HgMg2S2Te (#156) | PET-OMat-S (machine-learned potential) | mean atomic volume: 27 A^3/atom
BaSrSnS4 (#11) | DFT (PBEsol) | mean atomic volume: 27 A^3/atom
MgZnGa (#187) | r2SCAN meta-GGA | mean atomic volume: 17 A^3/atom
MgPb2Sn2S5 (R3m) | HSE06 hybrid DFT | mean atomic volume: 24 A^3/atom
PbHgSe2 (#156) | PET-MAD-S 1.6 (machine-learned potential) | mean atomic volume: 30 A^3/atom
HfFe4Ge2 (#136) | DFT (PBEsol) | mean atomic volume: 13 A^3/atom
Ba3AsO (Pm-3m) | MACE-MPA-0 (machine-learned potential) | mean atomic volume: 31 A^3/atom
PbCd3Se2S2 (#8) | r2SCAN meta-GGA | mean atomic volume: 28 A^3/atom
Rb2KAs (#63) | MACE-MPA-0 (machine-learned potential) | mean atomic volume: 41 A^3/atom
TaNb3Ni16Al4 (#215) | HSE06 hybrid DFT | mean atomic volume: 12 A^3/atom
ScTi3Co6Ni2 (#160) | r2SCAN meta-GGA (remark: doubtful) | mean atomic volume: 13 A^3/atom
InTeS (#63) | SevenNet-0 (machine-learned potential) (remark: doubtful: it relaxed to a cell whose proportions differ from the given one's by over 8%) | mean atomic volume: 28 A^3/atom
Ti4Ga5Sn (#83) | DFT (PBEsol) | mean atomic volume: 16 A^3/atom
Mg2Zn3S3O2 (#1) | MACE-MPA-0+D3(BJ) (machine-learned potential) | mean atomic volume: 16 A^3/atom
InAu2SbBi2 (R3m) | BLYP | mean atomic volume: 31 A^3/atom
AsPTe3 (#12) | r2SCAN+D3(BJ) | mean atomic volume: 27 A^3/atom
TiVC2 (#194) | r2SCAN meta-GGA | mean atomic volume: 9 A^3/atom
Au2Cu2Al3InTe8 (#5) | PET-OMat-S (machine-learned potential) | mean atomic volume: 30 A^3/atom
KBiTe2 (R-3m) | r2SCAN meta-GGA | mean atomic volume: 37 A^3/atom
Al8As3PSb4 (C2) | r2SCAN meta-GGA | mean atomic volume: 26 A^3/atom
BeZnTeS (Cm) | PET-MAD-S 1.6 (machine-learned potential) | mean atomic volume: 21 A^3/atom
SrPb2F6 (#71) | HSE06 hybrid DFT | mean atomic volume: 17 A^3/atom
NbW2CrN2 (P4mm) | r2SCAN meta-GGA | mean atomic volume: 12 A^3/atom
Ba4Sr2N3H3 (#12) | r2SCAN meta-GGA | mean atomic volume: 22 A^3/atom